DFT results

wurtzite-type ZnO containing Ga at 12.5% of cation sites and charge-balancing cation vacancies at 6.25% of cation sites, no applied stress, one SQS realization with cell contents Zn39Ga6O48, uniformly poled (one domain)
functional: r2SCAN+rVV10
remark: not checked against measurements
elastic stiffness C11: 182 GPa
elastic stiffness C12: 111 GPa
elastic stiffness C13: 93 GPa
elastic stiffness C33: 175 GPa
elastic stiffness C44: 36 GPa

polar o-phase ZrO2 (Pca2_1) doped with Sr on 3.12% of cation sites, with 1.56% of the O sites vacant for charge compensation and a further 3.12% vacant uncompensated, fully relaxed, one Zr31SrO61 special quasirandom structure (SQS), single-domain, x_1 along the long axis and x_3 along P, with P referenced to fluorite
functional: r2SCAN
remark: not checked against measurements
elastic stiffness C11: 326 GPa
elastic stiffness C22: 352 GPa
elastic stiffness C33: 348 GPa
elastic stiffness C23: 119 GPa
elastic stiffness C13: 103 GPa
elastic stiffness C12: 129 GPa

polar orthorhombic (Pca21) HfO2 with Sr on 6.25% of the cation sites and Nb on 12.5% of the cation sites, stress-free, one quasi-random Hf26Nb4Sr2O64 cell, single domain, axis 1 the long one and 3 along the polarization as counted from fluorite
functional: HSE06
remark: not checked against measurements
elastic stiffness C11: 267 GPa
elastic stiffness C22: 374 GPa
elastic stiffness C33: 383 GPa
elastic stiffness C23: 122 GPa
elastic stiffness C13: 74 GPa
elastic stiffness C12: 101 GPa

Co-doped wurtzite ZnO with Co on 25% of cation sites, no applied stress, one SQS realization with cell contents Zn36Co12O48, uniformly poled (one domain)
functional: HSE06
remark: not checked against measurements; an electronic state is unsure
elastic stiffness C11: 211 GPa
elastic stiffness C12: 123 GPa
elastic stiffness C13: 106 GPa
elastic stiffness C33: 214 GPa
elastic stiffness C44: 40 GPa

polar o-Hf0.5Zr0.5O2 co-doped with cation-site Sc (3.12%) and anion-site H (1.56%), fully relaxed, one Zr16Hf15ScO63H special quasirandom structure (SQS), single-domain, x_1 along the long axis and x_3 along P, with P referenced to fluorite
functional: PBEsol
remark: not checked against measurements
elastic stiffness C11: 376 GPa
elastic stiffness C22: 382 GPa
elastic stiffness C33: 375 GPa
elastic stiffness C23: 128 GPa
elastic stiffness C13: 115 GPa
elastic stiffness C12: 148 GPa